Mo5 Ta3 in Amm2, No. 38 was studied in TM, where its cell volume per atom equals 16.3 Å3/atom.